Ag<sub>7</sub>CuMg<sub>8</sub>Sb<sub>8</sub>(001) slab in C2 by r2SCAN+rVV10 → surface energy 0.7 J m-2
Zn<sub>4</sub>KAs<sub>2</sub>P(10-11) slab in R-3m by r2SCAN+rVV10 → surface energy 0.5 J m-2
CuSrP<sub>3</sub>(001) slab in P2<sub>1</sub>2<sub>1</sub>2<sub>1</sub> by r²SCAN → surface energy 0.6 J m-2
HfTi4InGaC3 in R3m, (0001) surface by r²SCAN → surface energy 1.8 J m-2
Cu<sub>4</sub>CaSi<sub>3</sub>(103) slab in P4/mmm by r²SCAN → surface energy 1.2 J m-2
CH2ClF in P21, (111) surface by r2SCAN+rVV10 → surface energy 0.2 J m-2
In<sub>5</sub>Lu<sub>5</sub>Te<sub>8</sub>Se<sub>2</sub>(11-20) slab in R3m by r²SCAN → surface energy 0.5 J m-2
ZnNa<sub>6</sub>O<sub>4</sub>(11-20) slab in P6<sub>3</sub>mc by r²SCAN → surface energy 0.6 J m-2
Be<sub>3</sub>Pd<sub>2</sub>Zr(10-11) slab in P6/mmm by r2SCAN+rVV10 → surface energy 2.3 J m-2
Tc<sub>5</sub>Si<sub>3</sub>(211) slab in I4/mcm by PBEsol → surface energy 2.5 J m-2
Ga<sub>8</sub>Rh(101) slab in I4/mcm by r²SCAN → surface energy 0.8 J m-2
Sc2In8O11 in I4/m, (121) surface by r²SCAN → surface energy 0.7 J m-2
CsSbCl<sub>3</sub>(210) slab in Pm-3m by r2SCAN+rVV10 → surface energy 0.1 J m-2
SnCuSc(100) slab in F-43m by r²SCAN → surface energy 1.5 J m-2
Ba2MgTaO6 in Fm-3m, (311) surface by r²SCAN → surface energy 0.9 J m-2
Cd<sub>4</sub>SeS<sub>3</sub>(103) slab in I-42m by r²SCAN → surface energy 0.6 J m-2
SnZnY(0001) slab in P6<sub>3</sub>/mmc by r²SCAN → surface energy 1.3 J m-2
GaBe<sub>2</sub>CuTe<sub>4</sub>(110) slab in I-4 by r2SCAN+rVV10 (remark: may be polar) → surface energy 0.6 J m-2
Ba2CdTe4 in Pc, (10-1) surface by r2SCAN+rVV10 → surface energy 0.5 J m-2
BePO<sub>2</sub>N(111) slab in Cc by r²SCAN (remark: may be polar) → surface energy 1.8 J m-2
KAu4Ga6 in I4/mmm, (104) surface by r²SCAN → surface energy 0.7 J m-2
PtTiSi(111) slab in F-43m by r2SCAN+rVV10 → surface energy 2.1 J m-2
GaBeAsTe(01-11) slab in P3m1 by r²SCAN (remark: may be polar) → surface energy 0.7 J m-2
ScMo<sub>3</sub>O<sub>8</sub>H(0001) slab in P6<sub>3</sub>mc by r2SCAN+U (remark: may be polar) → surface energy 1.3 J m-2